First-principles data

CrMnFeGa (I-4m2) was studied in r2SCAN meta-GGA, where its hyperbolic window width equals 0.00 eV and its mean interband ε″ (800–2500 nm) equals 31.

Nb3VO8 (Cm) was studied in r2SCAN+U, where its modulus of rigidity equals 53.9 GPa, its Young's modulus (Y) equals 145 GPa, its Poisson's ratio equals 0.34, its mass density equals 4.76 g/cm^3, its incompressibility K equals 147 GPa and its universal anisotropy index A^U equals 1.1.